* Al$_2$O$_3$/Ga-terminated GaSb(001), O atom (bonded to 2 Al at 1.71 to 1.74 Å with an angle of 123°; 0.3 Å into the amorphous Al2O3 from the interface) in a stack: HSE06 ΔSCF (remark: atoms' shifts narrowly missed their lab check; one small model of the interface) core-level O 1s binding-energy shift (relative to the mean line inside the amorphous Al2O3) -1.95 eV
* copper dialuminide in I4/mcm, #140, substrate-free layer, 3.11 nm thick, parallel to the (110) plane, 29 atomic layers, both faces Al-terminated and cut 1.35 Å above the next Al layer, with 4.9 O atoms/nm² adsorbed in an ordered layer on the top face, 300 K, current along [001], by projection on atomic spheres: r²SCAN share of the ballistic conductance (on the adsorbed O) 0.7 %, share of the ballistic conductance (layer 1 from the top, Al) 2.0 %, share of the ballistic conductance (layer 2 from the top, Al) 0.9 %, share of the ballistic conductance (layer 3 from the top, Cu) 6.9 %, share of the ballistic conductance (layer 4 from the top, Al) 1.6 %, share of the ballistic conductance (layer 5 from the top, Al) 3.1 %
* aqueous scission of the niobium–oxygen bond in NbO(OH)₂-ONbO(OH)₂ (a molecular model for Nb₂O₅) by HF in the presence of H₃O⁺, 3 more waters included explicitly, 1 mol dm⁻³ etchant with its components already associated, metal first takes up the new ligand: ωB97M-V/SMD//B3LYP-D4 (remark: this method missed its lab check; the metal has fewer neighbors than in many solids, so may react far more easily than its film; the metal may hold too few waters; ωB97M-V's barriers on metals are below measured ones; forms with a further bridge, which can be much lower, were left out) Gibbs energy barrier at 25 °C (largest rise from the reactants or any minimum reached first) 38.8 kJ/mol, log10 of the Eyring rate per bond in s⁻¹ (25 °C, 1 mol/L of preassociated etchant) 6.0
* CaF2 in Fm-3m, La on Ca's site next to Na on Ca's site, charge 0: r²SCAN (remark: such values missed their lab check, which had only other elements) initial-state F 1s binding-energy shift from the perfect crystal (mean over 2 atoms 1.4 Å from the defect's centre) 0.33 eV, initial-state F 1s binding-energy shift from the perfect crystal (mean over 3 atoms 3.0 Å from the defect's centre) -0.47 eV, initial-state F 1s binding-energy shift from the perfect crystal (one atom 3.1 Å from the defect's centre, the lower in value of 2 sorts there) -0.47 eV, initial-state F 1s binding-energy shift from the perfect crystal (mean over 4 atoms 3.1 Å from the defect's centre, the higher in value of 2 sorts there) 0.64 eV, initial-state F 1s binding-energy shift from the perfect crystal (mean over 2 atoms 4.1 Å from the defect's centre) -0.51 eV, initial-state F 1s binding-energy shift from the perfect crystal (mean over 2 atoms 4.2 Å from the defect's centre) 0.65 eV
* Si2H6 adsorbed on Si(100)-(2×1), with one NH2 and one H on each dimer, and every NH2 on the same side of the row, coverage 0.85 per nm², intact: r²SCAN+rVV10 (remark: at best metastable, as a reacted form is lower in r2SCAN+rVV10) vacuum level shift on adsorption 0.17 eV
* a-InGaZnO (In:Ga:Zn = 3:2:1), In atom (bonded to 6 O at 2.08 to 2.65 Å), defect-free, quenched sample 6: r²SCAN (remark: such values missed their lab check, which had only other elements; a learned potential made the glass; the sign means little, as η is near 1) quadrupole coupling C_Q of ¹¹⁵In 140 MHz, field-gradient asymmetry η 0.90
* c-boron nitride, manganese-for-boron substitution ($\mathrm{Mn_{B}}$), net spin 4 μB at charge 0 and 5 μB at charge -1: r²SCAN (remark: such barriers missed their lab check, and real ones can be far lower) classical capture barrier from the configuration-coordinate curves (electron capture at charge 0) 1.45 eV, Marcus capture barrier (electron capture at charge 0) 1.73 eV, Marcus capture barrier (hole capture at charge -1) 2.04 eV
* clean α-Al$_2$O$_3$(0001) surface, etch step *AlF2 + HF(g) → *AlF2-F + H (on 1 O), where F is shared with Al (HF splitting its H-F bond; once the site has reacted with 2 HF), 1.37 nm² cell: r²SCAN+rVV10 zero-point correction to the reaction energy (from the separated reactants to the product) 0.09 eV